According to r2SCAN+rVV10, AuGe2Se2 in C2/m, #12 has a calculated band gap of 0.0 eV.

According to HSE06, TlCeP2Se6 in P21/c, #14 has a calculated band gap of 2.5 eV.

At the GW (G₀W₀@HSE06) level, L21 Ru2TiSn shows a calculated band gap of 0.4 eV.

At the HSE06 level, YPd2Au3 in Imm2 shows a calculated band gap of 0.0 eV.

According to HSE06, MnTa2F12 in P-1, #2 has a calculated band gap of 5.5 eV.

According to r2SCAN+U, Cu3O2(SeO4) in Cmcm, #63 has a calculated band gap of 1.2 eV.

At the HSE06 level, Pu3B2N4 in Immm, #71 shows a calculated band gap of 0.0 eV.

According to HSE06, Rb2TeI2Br4 in I4/mmm, #139 has a calculated band gap of 1.9 eV.

According to r2SCAN+rVV10, C18H15ClN4O2 in P-1, #2 has a calculated band gap of 1.6 eV.

At the HSE06 level, Ti20Se19 in P1, #1 shows a calculated band gap of 0.1 eV.

At the HSE06 level, C18H28MnN6O2S2 in P-1, #2 shows a calculated band gap of 4.0 eV.

According to HSE06, NiPd4 in R-3m, #166 has a calculated band gap of 0.0 eV.

At the HSE06 level, Ca4P2Te in I-42d, #122 shows a calculated band gap of 2.4 eV.

According to HSE06, CdInVCl6 in C2, #5 has a calculated band gap of 1.5 eV.

At the HSE06 level, KSr(BH4)3 in Pna21 shows a calculated band gap of 7.4 eV.

According to HSE06, monoclinic WO2 in P21/c has a calculated band gap of 0.2 eV.